First-principles data

DFT-PBEsol gives Ti5CuSn2 in I4/mcm (remark: the magnetic order is undecided) a magnetic moment per atom of 0.00 μB per atom.